Computed values

crystal & symmetry & system & theory & result \\
\hline
In$_{2}$Ga$_{2}$P$_{3}$Sb & Amm2 & -0.8% uniaxial strain along [100] & MACE-MPA-0 (machine-learned potential) & strain energy per atom 0.396 meV atom⁻¹; σ (uniaxial, tension positive) -0.615 GPa \\
AuGa$_{2}$ & I4/mcm & - & PBEsol & mean density of states in a window of roughly ±0.2 eV centred on E$_{F}$ 0.323 states/eV per atom \\